Simulation summary

## tin germanide SnGe2 in I4_1/amd, #141, Sn-site As (As_{Sn}), on 1 of 10 sublattice sites
r2SCAN+rVV10 results
near-Fermi-level density of states (DOS, window half-width ≈ 0.4 eV): 0.153 states/eV per atom